First-principles data

- AgZnGaSe3 in I-42d: HSE06 with spin-orbit coupling calculated band gap 1.5 eV
- Ag2CuAsS4 in I-42m, No. 121: HSE volume 21 Å³/atom
- CdAlSbTe in Pmm2, No. 25, spin-unpolarized: r2SCAN+rVV10 calculated least direct gap 1.37 eV
- Pr3NiSn2 in Pnma, No. 62: r²SCAN volume 29 Å³/atom
- RhPdSn in Pnma, No. 62, (1 0 0) face: the study of adsorption in HSE06+D4 (starting from r2SCAN's structures) adsorption energy of CO by HSE06+D4 -1.98 eV
- Lu2Mo4O15 in P21/c, No. 14: r²SCAN shear modulus 32 GPa, Young's modulus 79 GPa
- Hg2Cd2ZnTe5 in I-4m2, No. 119: r2SCANh calculated band gap 0.9 eV
- Sc4Bi3Te in P63/mmc, No. 194, (10-13) face: r2SCAN+rVV10 surface energy 1.0 J/m2
- MgZn2Se3 in Cc, No. 9, start: r²SCAN: G₀W₀@r2SCAN excess of the least direct gap over the band gap by G0W0 from r2SCAN 0.00 eV
- Ag2In2SiS6 in Cc, No. 9: DD-r2SCANH with spin-orbit coupling excess of the least direct gap over the band gap by DD-r2SCANH 0.00 eV
- Bi7HfSb24S48 in Cm: r2SCAN+rVV10 density 5.13 g/cm³, energy above competing phases 33 meV/atom, cohesive energy 3.36 eV/atom, states at Fermi level 0.06 per eV per atom
- Cu2CdGeTe2Se2 in C2, No. 5: r2SCAN+rVV10 volume 25 Å³/atom
- Sn2SeBr2 in R-3m, No. 166: the study of doping limits (r2SCAN+rVV10, against HSE06's band edges) n-type doping limit below the conduction-band bottom 0.66 eV
- TlPrS2 in R-3m, No. 166: r²SCAN formation energy -1.7 eV/atom
- tetrataenite (FeNi): r²SCAN formation energy -0.1 eV/atom
- ZnSb2O4 (zinc antimonite) in P42/mbc, No. 135, (1 1 0) face: band alignment (HSE06, as a correction to r2SCAN) barrier for electrons from cubic SiC by HSE06 0.66 eV, barrier for holes from cubic SiC by HSE06 0.74 eV, limiting barrier from cubic SiC by HSE06 at the most stable face 0.66 eV
- BiMg2VO6 in Cmcm, No. 63: r2SCANh calculated band gap 4.6 eV
- Sc3Mg4Al in P4mm, No. 99: r²SCAN (remark: the magnetic order is undecided) largest atomic moment 0.33 μB, magnetisation 0.06 T, size of the spin polarisation at Fermi level 41 %, lead of parallel spins over the best other order 2 meV per magnetic atom
- CaMg7Cd8Te4Se12 in P1, No. 1: HSEsol volume 29 Å³/atom
- Y4Zn3In in R-3m, No. 166, (01-15) face: r²SCAN work function 3.5 eV
- LaPtAu2 in C2/c, No. 15: r2SCAN+rVV10 magnetic moment 0.0 μB/atom
- olivine-type Mg2SnS4: r²SCAN density 3.21 g/cm³, energy above competing phases 10 meV/atom, cohesive energy 3.80 eV/atom [lab value: density 3.237 g/cm³ (orthorhombic, single crystal, calculated from X-ray cell)]
- SnIrO4 in P21/c, No. 14, (1 1 -1) face: r²SCAN work function 6.0 eV
- NaV2O4 in C2/c: r2SCAN+U (remark: the magnetic order is undecided) magnetic moment 0.4 μB/atom
- BaLaCuTe3 in Cmcm, No. 63: r2SCAN+rVV10 calculated band gap 1.0 eV
- NiRhAs6 in C2/m, No. 12: r²SCAN formation energy -0.3 eV/atom
- HfZr27Te26 in Amm2: r²SCAN shear modulus 55 GPa, Young's modulus 139 GPa
- defect stannite zinc gallium selenide: r2SCAN+rVV10 density 5.24 g/cm³, cohesive energy 3.40 eV/atom [lab value: ZnGa2Se4 (defect chalcopyrite, I-4): density 5.21 g/cm³ (structure type marked uncertain)]
- Hf3InC2 MAX phase, (20-21) face: r²SCAN surface energy 2.1 J/m2
- Y4CoGa12 in Im-3m, No. 229: revTPSS formation energy -0.6 eV/atom
- Cu2CdSiSe4 in Pmn21, No. 31: a search for surface states (r2SCAN+rVV10) calculated semilocal surface band gap 0.82 eV
- Y2Te4O11 in C2/c: the study of doping limits (r2SCAN, against HSE06's band edges) n-type doping limit below the conduction-band bottom 1.65 eV, p-type doping limit above the valence-band top 1.27 eV